Crystal, Symmetry, Method, Theoretical energy band gap [eV]
orthorhombic CsCuS, Cmcm, WC, 1.59